Simulation summary

Compound	Space group	System	Theory	Remark	Result
monoclinic ZrO2	P21/c	Sc on Zr's site, in the growth that favours it most, with chemical potentials relative to the elements of -8.01 eV for Sc and -9.04 eV for Zr	r2SCAN with HSE06 band edges	not checked against measurements	defect formation energy at the valence band maximum (q = +1) 0.77 eV
Al8SbAs7	F-43m	Cu on Al's site, an ordered alloy, on the 16e site with 3 As + 1 Sb neighbours at a mean 2.49 Å, in the growth that favours it most, with chemical potentials relative to the elements of -0.09 eV for Cu and -0.54 eV for Al	r2SCAN with HSE06 band edges	not checked against measurements	defect formation energy at the valence band maximum (q = -2) 3.88 eV
ferroelectric LiTaO3	R3c	Mn on Ta's site, in the growth that favours it most, with chemical potentials relative to the elements of -4.14 eV for Mn and -8.3 eV for Ta	r2SCAN with HSE06 band edges	the defect may not keep this charge in a larger cell; not checked against measurements	defect formation energy at the valence band maximum (q = -4) 16.48 eV
cubic Mg3CdTe4	P-43m	Sb_Cd center, ordered alloy, under the most favorable growth conditions for the defect, Δμ_Sb = 0 eV and Δμ_Cd = -0.81 eV relative to the elemental phases	r2SCAN+rVV10 with HSE06 band edges	the defect may not keep this charge in a larger cell; an unsure finite-size correction; not checked against measurements	defect formation energy at the valence band maximum (q = +3) 0.11 eV
cristobalite-like germanium(IV) selenide	I-42d	Cr_Ge center, at the chemical-potential limit giving the lowest formation energy, Δμ(Cr) = -2.11 eV, Δμ(Ge) = -0.9 eV (elemental references)	r2SCAN+rVV10 with HSE06 band edges	the defect may not keep this charge in a larger cell; an unsure finite-size correction; not checked against measurements	defect formation energy at the valence band maximum (q = -4) 10.02 eV
t-hafnium dioxide	-	Al_Hf center, at the chemical-potential limit giving the lowest formation energy, Δμ(Al) = -6.62 eV, Δμ(Hf) = -9.07 eV (elemental references)	r2SCAN with HSE06 band edges	not checked against measurements	defect formation energy at the valence band maximum (q = +1) 0.57 eV
cubic Ga3AlP4	P-43m	W_Al center, ordered alloy, under the most favorable growth conditions for the defect, Δμ_W = 0 eV and Δμ_Al = -0.65 eV relative to the elemental phases	r2SCAN with HSE06 band edges	not checked against measurements	defect formation energy at the valence band maximum (q = -3) 9.90 eV; defect formation energy E^f for a mid-gap Fermi level 2.85 eV
Zn4SeS3	P-43m	interstitial B, an ordered alloy, in the growth that favours it most, with chemical potentials relative to the elements of -0.04 eV for B	r2SCAN with HSE06 band edges	a lower state may be missing; not checked against measurements	defect formation energy at the valence band maximum (q = +2) 1.76 eV; defect formation energy at the valence band maximum (q = +1) 2.35 eV; defect formation energy at the valence band maximum (q = 0) 4.14 eV; defect formation energy at the valence band maximum (q = -1) 6.74 eV; defect formation energy at the valence band maximum (q = -2) 10.67 eV; defect formation energy E^f for a mid-gap Fermi level 3.86 eV